First-principles data

surface-hydroxylated (0001) α-Al2O3 (areal density of bridging OH = 15.3 nm⁻²), surface O atom (bonded to H, and to Ta of the adsorbate; donating an H bond to O; 1.1 Å above the adsorbate-free surface's top heavy atom) beside reacted TaBr5 (turned into Br5HOTa (with OH from the slab, with no bond to the surface)), coverage 0.73 per nm²; r2SCAN on r2SCAN+rVV10 geometries (remark: other products may be lower); Bader charge of O (ground state): -1.27 e; Bader charge of O (with the core hole, counting its charge): -0.82 e
bare monoclinic HfO2(001), surface O atom (bonded to 2 Hf, and to Al of the adsorbate; 0.1 Å below the adsorbate-free surface's top heavy atom) beside intact adsorbed AlMe2(OiPr), coverage 0.95 per nm²; r2SCAN on r2SCAN+rVV10 geometries (remark: the surface is metastable, as it has a lower form; at best metastable, as a reacted form is lower; a bond of the surface opens); Bader charge of O (ground state): -1.45 e; Bader charge of O (with the core hole, counting its charge): -0.86 e